Compound, System, Theory, Remark, Result
amorphous La2O3 network, "reaction La-O + H2 → La-H + H-O of one molecule with one La-O bond, at one 2.39 Å bond picked for a low transition state and for a low product, with the attacked La bonded to 6 O, and the leaving O to 3 La at angles of 105° and 106° to the bond", r2SCAN on r2SCAN+rVV10 geometries, the same calculation in r2SCAN+rVV10 missed its lab check on reaction energies; a learned potential made the glass; other bonds change too; the search is unsure in glasses with a metal; the attacked bond doesn't fully break, "reaction energy (from the free gas and the empty glass, negative if favourable) -0.70 eV"
alpha-Al2O3, "Zr(Al)–Zn(Al) complex, charge -1, spin 1/2, about C1 symmetry, nucleus: Al with 6 O at 1.85 to 2.01 Å, 3.52 Å from the atom with the most spin", HSE06, -, quadrupole coupling eQVzz/h of ²⁷Al -5.76 MHz; field-gradient asymmetry η 0.35; net spin on the atom (in its Voronoi cell) 0.005 electrons; net s spin on the atom (in its PAW sphere) 0.002 electrons; net p spin on the atom (in its PAW sphere) 0.002 electrons; net d spin on the atom (in its PAW sphere) 0.001 electrons
In vacancy near the interface of pseudomorphic In0.5Ga0.5As on InP(001), "3.7 Å into the InP from interface 1, at a site bonded to 4 P", HSE06, one site in one model; one charge is only metastable; the defect moves or rebonds away from this site; this method missed its lab check; includes rebonding, vertical level above valence band of In0.5Ga0.5As (charge +1 to 0) 1.22 eV; relaxation energy after the vertical transition (charge +1 to 0) 0.51 eV; vertical level above valence band of In0.5Ga0.5As (charge 0 to +1) 0.33 eV; relaxation energy after the vertical transition (charge 0 to +1) 0.37 eV; mass-weighted displacement ΔQ between the charge states (+1/0) 25.6 amu^½ Å
"2H-MoTe2:V (P63/mmc, [V] = 5.4×10²⁰ cm⁻³, 4.17% of Mo sites)", "bulk layered crystal, periodic array of neutral dopants, at the undoped r2SCAN+rVV10 lattice, no spin-orbit coupling", TASK on r2SCAN+rVV10 geometries, "the same calculation in HSE06 missed its lab check; the mass is rough, as the band is strongly mixed; the sampled k-points may miss some valleys", optical effective mass of the holes 1.42 m_e; unscreened plasma energy 0.724 eV